Calculated properties

With DFT (r2SCAN), we obtain for CrNiP (P6̄2m) a bulk modulus of 164 GPa.

Calculations on AgBiO(SeO₄) (C2/c) with DFT (r2SCAN) yield a hole eff. mass (c direction) of 0.22 m_0, a mh* normal to the bc plane of 8.2 m_0 and a hole effective mass along b of 13 m_0.

Calculations on MgNi₂Sn₂ (Pmmn) with DFT (r2SCAN) yield a distance between the nearest nickel and tin atoms of 2.56 Å and a distance between the nearest magnesium and nickel atoms of 2.65 Å.

Calculations on CeMgPd (P6̄2m) with DFT (r2SCAN) yield a heat of formation of -0.60 eV atom⁻¹.

With DFT (r2SCAN), we obtain for Mn₂Au₈Zn (C2/m) a maximum integrated spin magnetization within an atomic sphere of 4.25 Bohr magnetons.

With r2SCAN shifted to the HSE06 gap, we obtain for Li2AgPuCl6 (R3) a long-wavelength refractive index of 1.74, an ε∞ of 3.03, an optical constant n at 589 nm of 1.76, a birefringence in the long-wavelength limit of 0.018, a double refraction for 589 nm light of 0.019 and an Abbe number (νd) of 47.

With DFT (r2SCAN), we obtain for Ti₈AlC₄ (I4/m) an imaginary part of the dielectric constant due to interband transitions at 0.5 eV of 45, an imaginary part of the dielectric constant due to interband transitions at 0.75 eV of 36, an imaginary part of the dielectric constant due to interband transitions at 1 eV of 31, an imaginary part of the dielectric constant due to interband transitions at 1.25 eV of 20, an imaginary part of the dielectric constant due to interband transitions at 1.5 eV of 19 and an imaginary part of the dielectric constant due to interband transitions at 2 eV of 16.

Calculations on Sr₂CaTeO₆ (Fm3̄m) with DFT (r2SCAN) yield an electric field gradient (EFG) Vzz at strontium nuclei of 0.00 ×10²¹ V/m², an electric field gradient (EFG) Vzz at calcium nuclei of 0.00 ×10²¹ V/m², an electric field gradient (EFG) Vzz at tellurium nuclei of 0.00 ×10²¹ V/m², an electric field gradient (EFG) Vzz at oxygen nuclei of 8.42 ×10²¹ V/m², a quadrupole asymmetry parameter for oxygen of 0.00 and an absolute value of the nuclear quadrupole coupling constant of oxygen of 5.21 MHz.

Calculations on Zr₂CuAl (P4/mmm) with DFT (r2SCAN) yield an unscreened Drude plasma frequency ħω_p of 4.03 eV, a lowest principal unscreened plasma frequency of 3.19 eV, a first (lowest) plasmon energy of 15.49 eV, a localized surface plasmon resonance quality factor −ε1/ε2 at 633 nm of 0.30, a fraction of incident sunlight absorbed by an opaque specimen of 40 % and a fraction of daylight transmitted by a 10-nm-thick film of 26 %.

With r2SCAN+rVV10, we obtain for Na₈SiSb₄ (Fd3̄m) a heat of formation of -0.48 eV atom⁻¹.

Calculations on BaCu₂(PO₄)₂ (P1̄) with DFT (r2SCAN) yield an effective electron mass at 9° to the [111] direction of 47 m_0.

With DFT (r2SCAN), we obtain for Ta3O2 (Aem2) a density of states at the Fermi level of 0.049 per eV per atom.

With DFT (r2SCAN), we obtain for KGeH₂ (P1) a conduction-band effective mass of 0.46 m_0.

With DFT (r2SCAN), we obtain for Ba₂CaSn₂ (C2/m) an elastic stiffness constant C46 of 0.0 GPa.

Calculations on LaSbF₈ (P2₁/m) with DFT (r2SCAN) yield an elastic shear modulus of 14.0 GPa, an elastic modulus (E) of 36.6 GPa, a ν of 0.31, a density of 4.47 g/cm^3, a B of 30.4 GPa and an elastic anisotropy (universal index) of 0.46.

Calculations on Dy(NO₃)₃ (P2₁/c) with r2SCAN+rVV10 yield an average Bader volume of Dy of 12.7 Å^3, an average Bader volume of N of 5.7 Å^3 and an average Bader volume of O of 14.1 Å^3.

With r2SCAN+rVV10, we obtain for PdZrTe₃ (P2₁/m) an atomic volume of 27.4 Å^3/atom.

With DFT (r2SCAN), we obtain for EuMgGa3 (I-4m2) a worst-axis ρ0λ of 34.9 ×10⁻¹⁶ Ω m² and a transport spin polarization of -34 %.

Calculations on Ti₅Ru₄Ag (P4/mmm) with DFT (r2SCAN) yield an unscreened Drude plasma frequency ħω_p of 3.55 eV, a lowest principal unscreened plasma frequency of 2.57 eV, a first (lowest) plasmon energy of 11.30 eV, a fraction of incident sunlight absorbed by an opaque specimen of 44 %, a fraction of daylight transmitted by a 10-nm-thick film of 14 % and a width of the hyperbolic frequency range of 0.00 eV.

Calculations on Sc3HfC2S2 (P3m1) with DFT (r2SCAN) yield a distance between the nearest hafnium and carbon atoms of 2.29 Å, a distance between the nearest scandium and carbon atoms of 2.30 Å, a distance between the nearest scandium and sulfur atoms of 2.62 Å and a distance between the nearest hafnium and sulfur atoms of 2.64 Å.

With DFT (r2SCAN), we obtain for TiRhGe (P6̄2m) a mean atoms-in-molecules (AIM) charge on Ti of 1.45 e, a mean atoms-in-molecules (AIM) charge on Rh of -0.91 e and a mean atoms-in-molecules (AIM) charge on Ge of -0.54 e.

Calculations on TaWMo2 (Fm-3m) with DFT (r2SCAN) yield an elastic shear modulus of 119 GPa, an elastic modulus (E) of 311 GPa, a ν of 0.31, a density of 14.3 g/cm^3, a B of 270 GPa and an elastic anisotropy (universal index) of 0.26.

Calculations on Sc₂MgRh₂ (Immm) with DFT (r2SCAN) yield a distance between the nearest magnesium and rhodium atoms of 2.61 Å and a distance between the nearest scandium and rhodium atoms of 2.72 Å.

With DFT (r2SCAN), we obtain for TaNbRhAu (P4mm) a mean atoms-in-molecules (AIM) charge on Ta of 0.95 e, a mean atoms-in-molecules (AIM) charge on Nb of 0.82 e, a mean atoms-in-molecules (AIM) charge on Rh of -0.85 e and a mean atoms-in-molecules (AIM) charge on Au of -0.93 e.